{"formula": "Mg9In2Al", "sg": "P4/mmm", "case": "neutral Al interstitial, 48-atom cell", "xc": "HSE12s", "density of electronic states g(E) within roughly 0.4 eV on either side of the Fermi level [states/eV per atom]": 0.351}
{"formula": "Al5CoNi3Pt", "sg": "P4mm", "case": "Ga_Al (site 5 of 5), 1 in every 20 substituted", "xc": "GGA-PBEsol", "density of electronic states g(E) within roughly 0.4 eV on either side of the Fermi level [states/eV per atom]": 0.468}
{"formula": "NSnTi3", "sg": "Cmcm", "case": "Mo_Ti (15-fold site), 1 in every 18 substituted", "xc": "GGA-PBEsol", "density of electronic states g(E) within roughly 0.4 eV on either side of the Fermi level [states/eV per atom]": 0.635}
{"formula": "Co2Ge2TiZr", "sg": "Cm", "xc": "r2SCAN meta-GGA", "density of electronic states g(E) within roughly 0.4 eV on either side of the Fermi level [states/eV per atom]": 0.721, "mixing enthalpy with respect to P63mc TiCoGe and P63mc ZrCoGe [meV per atom]": -4.115}
{"formula": "Ca4CoNiO6", "sg": "C2/m", "xc": "BEEF-vdW", "density of electronic states g(E) within roughly 0.4 eV on either side of the Fermi level [states/eV per atom]": 0.340, "spin polarisation near the Fermi level [%]": -57.63, "largest local spin magnetic moment μ_spin [μ_B]": 1.122}
{"formula": "Mg2ScY3", "sg": "P4/mmm", "case": "neutral Vac_Y (next to 8 Mg and 6 Y), calculated in a cell of 54 atoms", "xc": "N12", "density of electronic states g(E) within roughly 0.4 eV on either side of the Fermi level [states/eV per atom]": 1.405}
{"formula": "ScSeTe", "sg": "Cmcm", "case": "P_Te, with 8.33% phosphorus", "xc": "HSE06 hybrid DFT", "density of electronic states g(E) within roughly 0.4 eV on either side of the Fermi level [states/eV per atom]": 0.126}
{"formula": "Al5AsInN5", "sg": "P3m1", "xc": "MS-B86bl", "remark": "doubtful: the cell isn't fully relaxed", "density of electronic states g(E) within roughly 0.4 eV on either side of the Fermi level [states/eV per atom]": 0.108}